Calculated properties

At the transition-state theory on r2SCAN+rVV10 (no better than guessing on published processes) level, the initial uptake of hydridodimethylaluminium with no inhibitor on bare TiN(100) versus amorphous SiO2 with 4.1 OH per nm² (precursor at 10 Pa) (remark: this method missed its lab check on sticking probabilities; first steps on ideal surfaces, not a film's selectivity; one patch of a glass that a learned potential made; the slab has a lower form; this approach missed its lab check on selectivity; uptake on TiN(100) may be too high) shows a log10 of the uptake rate on TiN(100) over that on SiO2 (150 °C) of 0.0, a log10 of the uptake rate on TiN(100) over that on SiO2 (250 °C) of 0.0 and a log10 of the uptake rate on TiN(100) over that on SiO2 (350 °C) of 0.0.